Computed values

compound & symmetry & case & functional & result & measured \\
\hline
lithium copper antimonide Li$_2$CuSb & F$\bar{4}$3m & - & r2SCAN meta-GGA & ρ$_{calc}$ 5.30 g/cm^3; E$_{coh}$ per atom 2.87 eV per atom & - \\
cuprite red copper oxide & - & - & r2SCAN meta-GGA & ρ$_{calc}$ 6.21 g/cm^3; formation energy with respect to competing phases 27 meV/atom; E$_{coh}$ per atom 4.03 eV per atom & density 6 g/cm³ (cubic, 298 K), cohesive energy 1094.4 kJ/mol, or 3.7809 eV per atom (298 K) \\
pyrite-type silicon diphosphide & - & spin polarisation off & DFT (PBE) & ρ$_{calc}$ 3.16 g/cm^3; E$_{coh}$ per atom 3.98 eV per atom; density of states at the Fermi level 0.14 per eV per atom & - \\
titanium tantalum selenide TiTaSe & P4/nmm & - & optB86b-vdW & ρ$_{calc}$ 9.30 g/cm^3; formation energy with respect to competing phases 32 meV/atom; density of states at the Fermi level 0.61 per eV per atom & - \\
Li$_2$TaIr$_4$Al intermetallic & P4/mmm & - & DFT (PBE) & ρ$_{calc}$ 14.94 g/cm^3; formation energy with respect to competing phases -21 meV/atom; E$_{coh}$ per atom 6.13 eV per atom; density of states at the Fermi level 0.32 per eV per atom & - \\
MnGeO3 & C2/c & - & r2SCAN meta-GGA & ρ$_{calc}$ 4.93 g/cm^3; formation energy with respect to competing phases -8 meV/atom; E$_{coh}$ per atom 5.02 eV per atom & MnGeO3 (orthopyroxene, Pbca): density 4.777 g/cm³ (calculated from lattice constants, X-ray diffraction) \\
CClLaN$_2$ & P2$_1$/m & - & r2SCAN meta-GGA & ρ$_{calc}$ 4.43 g/cm^3; formation energy with respect to competing phases -48 meV/atom; E$_{coh}$ per atom 5.95 eV per atom & - \\
Br$_6$Pb$_4$Se & Imm2 & - & r2SCAN meta-GGA & ρ$_{calc}$ 6.60 g/cm^3; formation energy with respect to competing phases 24 meV/atom; E$_{coh}$ per atom 2.95 eV per atom & density 6.84 g/cm³ (orthorhombic, experimental, not from X-rays) \\